{"formula": "CoSi2(111) without adsorbates, its outer trilayer consisting of one Co plane between two Si planes", "case": "C atom (in C2H6N; bonded to 3 H and N; one of 2 alike) of reacted Ta(NMe2)5 (split into C8H24N4Ta (on Co and Si) and C2H6N (on Si)), θ = 0.91 nm⁻²", "xc": "r²SCAN+rVV10", "remark": "other products may be lower", "C-H bond length (min) [Å]": 1.09, "longest C–H bond [Å]": 1.10, "length of the C–N bond [Å]": 1.45, "height relative to the topmost heavy atom of the surface before adsorption [Å]": 2.5}
{"formula": "amorphous InGaZnO_x (In/Ga/Zn molar ratio 1/4/1)", "case": "In atom (bonded to 5 O at 2.03 to 2.27 Å) (the higher in coupling of 2 such), quenched sample no. 2, free of defects", "xc": "LAK on r²SCAN geometries", "remark": "such values missed their lab check, which had only other elements; a learned potential made the glass", "¹¹⁵In C_Q [MHz]": -264}